Task: estimate the vdW-DF2 result for a neutral vacancy on the Br sublattice in Bi$_3$O$_4$Br (P4/mmm, No. 123) (32-atom supercell, referenced to the pure elements) (remark: doubtful: it includes the strain energy of another functional's geometry).
Answer: formation energy 2.98 eV

Task: estimate the GGA-PBEsol result for the (11-20) surface of Nb2CSi (P63/mmc) (8.0 Å film).
Answer: work function 4.00 eV

Q: What does SevenNet-0+D3(BJ) (machine-learned potential) give for a neutral Ga-on-Al antisite (site 2 of 2) in GaAl2N3 (C2/m) (48-atom cell, from the pure elements)?
A: The formation energy is 2.39 eV.

Task: estimate the PBEsol+D3(BJ) result for a Ga atom occupying a Zn lattice site (site 1 of 3) in ordered Hg$_{0.5}$Zn$_{0.5}$S$_{0.5}$Se$_{0.5}$ (Pm, No. 6) (1 out of 6).
Answer: calculated gap between filled and empty levels 0.000 eV

Q: What does HSE06 give for a neutral Ti-on-Sb antisite (next to 10 Ti) in Ti10ZnSb5 (C2) (32-atom cell, from the pure elements) (remark: doubtful: it includes the strain energy of another functional's geometry)?
A: The formation energy is 2.15 eV.

Task: estimate the r²SCAN+rVV10 result for the (001) face of Zr$_2$N (I4$_1$/amd, No. 141) (11.9 Å thick film).
Answer: surface energy 2.04 J/m²

Task: estimate the vdW-DF3-opt2 result for the (110) face of Y$_5$PtAu$_4$ (P4/mmm, No. 123) (5.0 Å thick film).
Answer: density of states within about 0.2 eV of the Fermi level 0.890 states/eV per atom

Q: What does r²SCAN give for a N atom occupying an O lattice site (next to 2 Cd and 2 Zn) in ordered Cd$_{0.2}$Zn$_{0.8}$O (Imm2, No. 44) (1 out of 15)?
A: The calculated widest gap near the Fermi level is 0.557 eV and the calculated gap between filled and empty levels is 0.557 eV.

Task: estimate the SevenNet-0 (machine-learned potential) result for Y$_3$MnAl$_3$SiGe (P$\bar{6}$, No. 174).
Answer: transverse speed of sound in a polycrystal 2.504 km/s and elastic Debye temperature 310.2 K

Q: What does GGA-PBEsol give for the (110) face of PtAg (P4/nmm, No. 129) (7.9 Å thick film)?
A: The surface energy is 1.66 J/m².

Task: estimate the GGA-PBEsol result for Ga4Al2PBi2Sb3 (P1).
Answer: volume 28.0 Å³ per atom

Q: What does r²SCAN give for Sn substituting for Ga in Ti3GaCN (P-3m1) (1 in 8)?
A: The lattice constant a is 3.053 Å, the lattice constant c is 18.18 Å, the mean distance from the doped site to its 12 nearest neighbours is 2.955 Å and the change in volume per atom is 0.806 %.